Simulation summary

crystal  case  theory  remark  result
2L-SnS2 (antiparallel, AbC AcB → AbC BaC sliding)  biaxial strain of +2%, stacking sequence read from the bottom up, capital letters denote anions  rev-vdW-DF2  not checked against measurements  critical shear stress for interlayer sliding 430 MPa
antiparallel bilayer of PtS2 on GaS sliding from AbbA BaC to AbbA CbA stacking  stacking sequence read from the bottom up, capital letters denote anions, lattice-matched by strain  rev-vdW-DF2  not checked against measurements  peak interlayer shear stress (out of AbbA CbA stacking) 475 MPa
bilayer of GaSe-type Ga2SSe (S-Ga-Ga-Se from the bottom) on HfS2 sliding from AbC AbbA to AbC BccB stacking  stacking sequence read from the bottom up, capital letters denote anions, lattice-matched by strain  LDA  not checked against measurements  peak interlayer shear stress (out of AbC AbbA stacking) 483 MPa
antiparallel bilayer of boron phosphide on WS2 sliding from AbA Ba to AbA Cb stacking  stacking sequence read from the bottom up, capital letters denote anions, lattice-matched by strain  optB86b-vdW  not checked against measurements  peak interlayer shear stress (out of AbA Cb stacking) 585 MPa
ZrSSe/SnSe2 heterobilayer (ZrSSe on top, ordered S-Zr-Se from the bottom) under interlayer sliding from AbC AcB to AbC BaC stacking  stacking sequence read from the bottom up, capital letters denote anions, lattice-matched by strain  LDA  not checked against measurements  τ_max for interlayer sliding out of AbC BaC stacking 398 MPa